{"formula": "the gas-phase dissociation SiH2I → SiH2 + I", "xc": "B2GP-PLYP-D3(BJ)//ωB97X-D3(BJ)", "remark": "not checked against measurements", "bond dissociation energy at 0 K [eV]": 2.34}
{"formula": "gas-phase dissociation SiH2(nPr) → SiH2 + nPr", "xc": "r2SCAN-D4//ωB97X-D3(BJ)", "remark": "not checked against measurements", "bond dissociation energy at 0 K [eV]": 2.74}
{"formula": "splitting of a free MnOCl molecule into neutral MnCl and O fragments", "xc": "B2GP-PLYP-D3(BJ)//ωB97X-D3(BJ)", "remark": "not checked against measurements", "bond dissociation energy at 0 K [eV]": 3.78}
{"formula": "gas-phase dissociation 2-C4F8 → CF3CFCFCF2 + F", "case": "parent molecule: (E)-octafluoro-2-butene", "xc": "ωB97M-V//ωB97X-D3(BJ)", "remark": "not checked against measurements", "bond dissociation energy at 0 K [eV]": 4.85}